Computed values

Q: What does DFT-HSE06 give for substitutional B on the Ge site with added H near the GeO$_{2}$/Ge(001) interface (3.6 Å into the Ge from interface 1) (remark: one site in one model; not checked against measurements)?
A: The binding energy (positive if bound) relative to interstitial H 6.3 Å into the Ge (Fermi level at the VBM of Ge) is 1.01 eV, the binding energy (positive if bound) relative to interstitial H 6.3 Å into the Ge (Fermi level at mid-gap of Ge) is 1.01 eV and the binding energy (positive if bound) relative to interstitial H 6.3 Å into the Ge (Fermi level at the CBM of Ge) is 0.54 eV.